{"compound": "orthorhombic Mg14FeCrO16", "space_group": "Pmmm", "method": "r²SCAN+U", "hole mass (along a) [m_e]": 4.7, "hole mass (along c) [m_e]": 9.9}
{"compound": "orthorhombic BaYAuSe2S", "space_group": "Cmcm", "method": "r²SCAN+rVV10", "calculated least direct gap [eV]": 1.82, "calculated band gap with spin-orbit coupling [eV]": 1.47}
{"compound": "MgPdSn", "space_group": "F-43m", "method": "r2SCAN meta-GGA", "bulk modulus [GPa]": 87}
{"compound": "Rb3NaIrO6", "space_group": "R-3c", "method": "r2SCAN meta-GGA", "net magnetic moment [μB per atom]": 0.00}
{"compound": "triclinic CuFeI2Br2", "space_group": "P1", "method": "r²SCAN+U+rVV10 shifted to the HSE06 gap", "refractive index at long wavelengths": 2.35, "electronic permittivity": 5.53, "refractive index at 589 nm": 3.43, "birefringence at long wavelengths": 0.182, "birefringence at 589 nm": 0.927, "onset of direct absorption at 1 per μm [eV]": 1.96}
{"compound": "Na3In3RhO8", "space_group": "R-3m", "method": "r2SCAN meta-GGA", "mean electron effective mass [electron masses]": 4.60}
{"compound": "tetragonal Ni2Sb", "space_group": "P4/nmm", "method": "r2SCAN meta-GGA", "volume [Å³ per atom]": 14.3}
{"compound": "trigonal Rb2Zr(AsO4)2", "space_group": "P-3", "method": "r2SCAN meta-GGA", "distance to the next valence band [eV]": 0.00}
{"compound": "ZrTaGa", "space_group": "Ima2", "method": "r2SCAN meta-GGA", "interband ε2 (3 eV)": 15, "interband ε2 (5 eV)": 9.9}
{"compound": "monoclinic Y2Fe2Si2C", "space_group": "C2/m", "method": "r2SCAN meta-GGA", "log moment slope with log volume": 3.30, "hydrostatic bulk modulus [GPa]": 107}
{"compound": "tetragonal Y4Ag3", "space_group": "I4/mmm", "method": "r2SCAN meta-GGA", "mean Bader charge (Y) [e]": 1.07, "mean Bader charge (Ag) [e]": -1.29}
{"compound": "monoclinic CsNiO2", "space_group": "C2/c", "method": "r²SCAN+U shifted to the HSE06 gap", "onset of direct absorption at 1 per μm [eV]": 3.27, "calculated onset above band gap [eV]": 0.02, "onset of direct absorption at 10 per μm [eV]": 3.28, "direct absorption at 589 nm [per μm]": 0.00, "efficiency of an ideal solar cell 0.5 μm thick by direct absorption [%]": 2.4}
{"compound": "orthorhombic Ca2CuRhN2", "space_group": "Pmmm", "method": "r2SCAN meta-GGA", "mean Bader charge (Ca) [e]": 1.45, "mean Bader charge (Cu) [e]": 0.23, "mean Bader charge (Rh) [e]": -0.15, "mean Bader charge (N) [e]": -1.49}
{"compound": "monoclinic Sr2Ca2CuCo3O12", "space_group": "Pm", "method": "r²SCAN+U", "mean Bader basin volume (Sr) [Å³]": 14.6, "mean Bader basin volume (Ca) [Å³]": 11.4, "mean Bader basin volume (Cu) [Å³]": 7.3, "mean Bader basin volume (Co) [Å³]": 6.7, "mean Bader basin volume (O) [Å³]": 11.5}
{"compound": "Ca2MnWO6", "space_group": "P21/c", "method": "r²SCAN+U", "shear modulus [GPa]": 69.6, "Young's modulus [GPa]": 180, "Poisson ratio": 0.29, "density [g/cm³]": 5.72, "hydrostatic bulk modulus [GPa]": 145, "universal anisotropy index": 0.12}
{"compound": "tetragonal CaAu3Ge", "space_group": "I4mm", "method": "r2SCAN meta-GGA", "wavelength (dip in reflectance) [nm]": 690, "reflectance (dip in reflectance) [%]": 58}
{"compound": "orthorhombic Y2ScMg", "space_group": "Imm2", "method": "r2SCAN meta-GGA", "plasma frequency [eV]": 2.40, "rms Fermi velocity [×10⁵ m/s]": 2.46, "resistivity times mean free path [×10⁻¹⁶ Ω m²]": 22.0, "lowest plasma frequency [eV]": 2.26, "highest plasma frequency [eV]": 2.57, "resistivity times mean free path along best axis [×10⁻¹⁶ Ω m²]": 20.2}
{"compound": "orthorhombic Cu4AuGa", "space_group": "Pmmn", "method": "r2SCAN meta-GGA", "permittivity at 633 nm (ε1)": -13, "permittivity at 633 nm (ε2)": 6.1}
{"compound": "Sr2ScAlS5", "space_group": "Cmc21", "method": "r2SCAN meta-GGA", "bulk modulus [GPa]": 52}
{"compound": "orthorhombic CsSr4(BO3)3", "space_group": "Ama2", "method": "r2SCAN meta-GGA", "field gradient Vzz (Cs) [×10²¹ V/m²]": -8.35, "field gradient's asymmetry (Cs)": 0.94, "quadrupole coupling size (Cs) [MHz]": 0.693, "highest NQR line (Cs) [MHz]": 0.134}
{"compound": "orthorhombic MgNi5Al6", "space_group": "Cmmm", "method": "r2SCAN meta-GGA", "states at the Fermi level per eV per atom of its element (Ni 3d)": 0.34, "states at the Fermi level per eV per atom of its element (Al 3p)": 0.21}
{"compound": "tetragonal Sr2Pd4BiSb3", "space_group": "P-4m2", "method": "r2SCAN meta-GGA", "nearest neighbours (Pd–Sb) [Å]": 2.63, "nearest neighbours (Pd–Bi) [Å]": 2.77, "nearest neighbours (Sr–Pd) [Å]": 3.48}
{"compound": "RbOsOCl4", "space_group": "C2/m", "method": "r²SCAN+rVV10", "electrons per atom (filled shells, Cl 3p)": 5.4, "band centre from the valence band top (filled shells, Cl 3p) [eV]": -2.67}
{"compound": "Nb8PdGe2Sb4", "space_group": "I-42m", "method": "r2SCAN meta-GGA", "field gradient Vzz (Nb) [×10²¹ V/m²]": 4.92, "field gradient's asymmetry (Nb)": 0.60, "quadrupole coupling size (Nb) [MHz]": 38.0, "highest NQR line (Nb) [MHz]": 6.15, "field gradient Vzz (Pd) [×10²¹ V/m²]": -0.89, "field gradient's asymmetry (Pd)": 0.00}